crystal; symmetry; system; functional; result
As2Te3; -; neutral arsenic-on-tellurium antisite (6-fold site) in a sheet, 35 atoms/cell; rMS-RPBEl; work function φ 4.82 eV
Cd5Se4Te; I-4; -; PET-OMat-S (machine-learned potential); "isotropic shear modulus μ (Hill approximation) 15.04 GPa; VRH Young's modulus 40.28 GPa; elastic constant C11 58.17 GPa; elastic constant C12 31.11 GPa; elastic constant C13 35.87 GPa; elastic constant C33 53.85 GPa"